DFT results

RPBE//rev-vdW-DF2 run on dissociation of adsorbed SiCl2I2 into SiClI2* and Cl* on Si-terminated C54 TiSi2(111) (remark: the reactant is unbound in this method, so this means little) finished: activation barrier relative to the adsorbed reactant = 0.88 eV
harmonic transition-state theory on RPBE//rev-vdW-DF2 run on decomposition of adsorbed Al(N(CH3)2)Cl2 to adsorbed AlCl2 and N(CH3)2 fragments on the Al-terminated (110) surface of γ-TiAl finished: log10 k_fwd (s⁻¹) at 200 °C = 4.4, log10 k_fwd (s⁻¹) at 300 °C = 6.0, log10 k_fwd (s⁻¹) at 400 °C = 7.1, log10 of the reverse rate coefficient in s⁻¹ per surface site at 300 °C, for unit coverages of the reacting species = 8.1, base-10 logarithm of the reactive sticking coefficient at 300 °C = -1.2
r2SCAN+rVV10 run on (110)-cut slab of B1-MgO (Fm-3m) with 10 cationic layers and vacuum on both sides, double-sided adsorption, 5 HF per side per (2×2) cell of 50 Å² (remark: not checked against measurements) finished: mean bond distance from surface OH to its 4 neighbouring cations = 2.08 Å, average Bader charge on surface OH groups coordinated to 4 metal atoms = -0.86 e, mean Bader charge on H2O at the surface with no bonds to cations = 0.04 e
B3LYP-D4/C-PCM run on H3PO4-induced splitting of Si(OSiH3)(OH)2-OSiH3 (SiO2 model cluster) at its Si–O bond under aqueous conditions, associative pathway, 3 additional explicit waters, etchant concentration 1 mol/L (remark: this method missed its lab check) finished: Gibbs free energy at 25 °C of the upper point relative to the lower point (points taken from the ωB97M-V barrier) = 69.2 kJ/mol